Calculated properties

Compound & Space group & System & Method & Remark & Result \\
\hline
Zr4SSe7 & C2 & - & TPSS & - & effective mass of electrons 0.98 m₀ \\
Sn (tin) & Pm-3m & - & PBE+D3(BJ) & - & mean density of states in a window of roughly ±0.4 eV centred on E$_F$ 0.555 states/eV per atom; largest normal-mode wavenumber at the simulation cell's Brillouin-zone center 119.8 1/cm \\
Ga$_4$As$_3$P & Cm & (001) in-plane biaxial strain of -3% & PBEsol & - & longest center-to-vertex distance in the Ga coordination polyhedron 2.439 Å; strain component in the direction normal to (001) 2.162 % \\
Ni3In2 & R-3m & +1.2% shear strain between [11-20] and [1-100] & PBEsol & - & mean density of states in a window of roughly ±0.2 eV centred on E$_F$ 0.513 states/eV per atom \\
Li$_2$AuIn & F-43m & - & r2SCAN & - & calculated band-gap energy 0.00 eV \\
Na$_3$InF$_6$ (sodium hexafluoroindate) & Fm-3m & under an applied pressure of 5 GPa & MACE-MPA-0+D3(BJ) (machine-learned potential) & without LO-TO splitting & highest optical phonon frequency at Γ 595 1/cm \\
GeSi11 & P3m1 & - & WC & - & calculated direct band gap 1.247 eV \\
RuNiGe$_2$ & P2$_1$ & (010) in-plane biaxial strain of -2.4% & PBE & doubtful & mean density of states in a window of roughly ±0.2 eV centred on E$_F$ 0.169 states/eV per atom \\
K2WBr3I3 & R3m & - & PBE & - & calculated band-gap energy 0.00 eV \\
Ga$_2$SbAs & P-4m2 & - & LDA & - & heat of formation -0.19 eV/atom \\
FeRhO4 & - & sheet, on the lattice of FeCoO4 & PBE & - & mean density of states in a window of roughly ±0.2 eV centred on E$_F$ 0.586 states/eV per atom; spin polarisation near the Fermi level -54.49 %; maximum spin magnetic moment on a single atom 2.021 μ_B \\
WOSe & P-6m2 & - & HSE06 & doubtful: the step to a band edge, which was taken from another method's bands, may not hold here & calculated band-gap energy 0.00 eV \\